Computed values

| formula | case | functional | remark | result |
|---|---|---|---|---|
| CCCH2CH2C(O)O* → CCCH2CHC(O)O* + H* on Ir(100) | - | r²SCAN+rVV10//rev-vdW-DF2 | the same calculation in rev-vdW-DF2 missed its lab check | forward barrier Ea,fwd, referenced to the adsorbed reactant 0.88 eV |
| the reaction Rh(C2H4)2(acac)* → Rh(C2H4)(acac)* + C2H4* on Rh(100) | acac: acetylacetonate | r²SCAN+rVV10//rev-vdW-DF2 | the same calculation in rev-vdW-DF2 missed its lab check; DFT didn't follow the whole path | forward barrier Ea,fwd, referenced to the adsorbed reactant 0.16 eV; ETS relative to the gas-phase reactant -3.58 eV |